At the r²SCAN level, Zr₈Mn [I4/mmm, tetragonal] shows an interband ε2 (3 eV) of 15 and an interband ε2 (5 eV) of 7.6.
At the r2SCAN+rVV10 level, Rb2SnAsH [P21/m] shows an energy above hull of 0.0 meV/atom, a cohesive energy of 2.53 eV/atom, a density of 3.92 g/cm³ and a formation energy with spin-orbit coupling of -0.427 eV/atom.
According to r²SCAN, La₃MgIn₂ [P4/mmm, tetragonal] has a unscreened plasma energy of free electrons of 2.64 eV, a least unscreened plasma energy over polarisations of 2.45 eV, a lowest plasmon of 10.15 eV, a sunlight absorbed by an opaque piece of 41 %, a daylight through a 10 nm film of 21 % and a width of hyperbolic range of 0.00 eV.
At the HSE06 level, HoPdAs [Pnma, orthorhombic] (remark: 4f levels left out) shows a calculated band gap of 0.0 eV.
At the r2SCAN shifted to the HSE06 gap level, Li₂PbGeSe₄ [I4̄2m, tetragonal] shows a calculated onset above band gap of 0.22 eV, an onset of direct absorption at 10 per μm of 2.75 eV, a direct absorption at 589 nm of 0.00 per μm and an efficiency of an ideal solar cell 0.5 μm thick by direct absorption of 9.9 %.
At the r²SCAN level, Mn₆NiRh [P4/mmm, tetragonal] shows a magnetisation of 0.76 T and a spin polarisation at Fermi level of -66 %.
At the r²SCAN level, SrRh₆Sb₄ [P6̄m2, hexagonal] shows a formation energy of -0.6 eV per atom.
At the r²SCAN level, GaAl₂ [Pnma, orthorhombic] shows a shear modulus of 22.7 GPa, a Young's modulus of 62.2 GPa, a Poisson ratio of 0.37, a density of 4.21 g/cm³, a hydrostatic bulk modulus of 79.6 GPa and a universal anisotropy index of 0.24.